Calculated properties

Compound & Symmetry & Theory & Result \\
\hline
TaIrCoAl & P4mm & MS-B86bl & V/N 13.6 A^3/atom \\
SbTaO4 & Pnc2 & MACE-MPA-0+D3(BJ) (machine-learned potential) & E_form -2.35 eV/atom \\